* aluminum nitride, substitutional Zn impurity at the Al site, charge 0, spin 1/2, about C3v symmetry, nucleus: Al with 4 N at 1.87 to 1.90 Å, 1.9 Å from the atom with the most spin, mean of 3 alike: DD-PBE0 on HSE06 geometries (remark: the isotropic part lacks core polarization) isotropic ²⁷Al hyperfine coupling a -23.6 MHz, axial ²⁷Al hyperfine coupling b (A∥ = a + 2b) 1.01 MHz